CaF2-type Al$_2$Pt, neutral vacant Al site, 24-atom host supercell, Al-rich regime
functional: PBEsol
remark: doubtful
defect formation energy: 2.59 eV

rhombohedral Sn$_3$TiS$_7$Te (#160), neutral vacant S site (site 3 of 3), supercell size: 24 atoms, reference: pure elements
functional: PET-OMat-S (machine-learned potential)
defect formation energy: 1.00 eV

tetragonal GeSi$_5$ (#119), neutral vacant Si site (site 1 of 3), 30-atom host supercell, Ge-rich regime
functional: RPBE
remark: doubtful: it includes the strain energy of another functional's geometry
defect formation energy: 3.34 eV

Ge13Si3 (Cm), neutral Li interstitial, 32-atom cell, Ge-rich
functional: revPBE
remark: doubtful: it includes the strain energy of another functional's geometry
defect formation energy: 0.35 eV

orthorhombic BN (#36), neutral B interstitial, (11$\bar{2}$0) biaxial strain ε = +1%, 32-atom cell, N-rich limit
functional: PBEsol
defect formation energy: 13.75 eV

InGaO3 (R3c), neutral H interstitial, 40-atom cell, from the pure elements
functional: PBEsol
defect formation energy: 1.07 eV

tetragonal SnZrBa$_2$O$_6$ (#87), neutral Zr-on-Ba antisite, supercell size: 30 atoms, reference: pure elements
functional: PBEsol
defect formation energy: 2.12 eV

trigonal PtIrCs$_4$F$_{12}$ (#164), neutral vacant Cs site (site 2 of 2), supercell size: 36 atoms, reference: pure elements
functional: PBE
defect formation energy: 4.39 eV

β-InSe (#194), neutral vacant Se site, (0001) biaxial strain ε = -4.5%, 32-atom cell, In-rich limit
functional: SevenNet-l3i5+D3(BJ) (machine-learned potential)
defect formation energy: 0.81 eV

HfTiSe4 (P-3m1), neutral Hf vacancy, 24-atom cell, from the pure elements
functional: PET-OMat-S (machine-learned potential)
remark: doubtful: it includes the strain energy of another functional's geometry
defect formation energy: 6.48 eV

Mg5CdO6 (C2/m), neutral Mg vacancy (site 2 of 3), 24-atom cell, from the pure elements
functional: MACE-MPA-0 (machine-learned potential)
defect formation energy: 6.45 eV

hexagonal Al$_3$ScC$_3$ (#194), neutral interstitial O atom, supercell size: 42 atoms, reference: pure elements
functional: r²SCAN
remark: doubtful: it includes the strain energy of another functional's geometry
defect formation energy: 0.92 eV